Formula	System	Functional	Remark	Desorption energy of the gaseous product [eV]
α-cristobalite SiO2(101) with surface densities of 2.4 × 10^14 cm⁻² OSiMe3 and 2.4 × 10^14 cm⁻² OH	etch step (*O)Si(CH3)3 + SF4(g) → (*O)SiF(CH3)2 + CH3(SF3)(g) (SF4 replacing CH3), periodic surface cell, 1.63 nm² in area	HSE06-D3(BJ)//r²SCAN+rVV10	not checked against measurements; a better way to the gas may need less	0.59
mono-H-terminated Si(111), one H per top-layer Si	etch step (*Si)GeCl3 + Cl(g) → *Si• + GeCl4(g) (Cl• breaking the last Ge-Si back bond, from the Ge side), periodic surface cell, 1.15 nm² in area	HSE06-D3(BJ)//r²SCAN+rVV10 with a CCSD(T) cluster correction	not checked against measurements; its electronic state is in doubt	0.44